damiaoite (PtIn2), (111) surface plane
functional: learned potential, on a structure that it relaxed and DFT didn't
energy of adsorption of COOH from a machine-learning force field (MLFF) at the MLFF-relaxed geometry: -0.43 eV
energy of adsorption of HCOO from a machine-learning force field (MLFF) at the MLFF-relaxed geometry: -0.89 eV
COOH adsorption energy minus HCOO adsorption energy, relaxed and evaluated with a machine-learned interatomic potential: 0.46 eV

PtGaSi (R-3m), (01-12) surface
functional: PET-MAD, on a structure that it relaxed and DFT didn't
energy of adsorption of COOH from a machine-learning force field (MLFF) at the MLFF-relaxed geometry: -0.87 eV
energy of adsorption of HCOO from a machine-learning force field (MLFF) at the MLFF-relaxed geometry: -1.57 eV
COOH adsorption energy minus HCOO adsorption energy, relaxed and evaluated with a machine-learned interatomic potential: 0.70 eV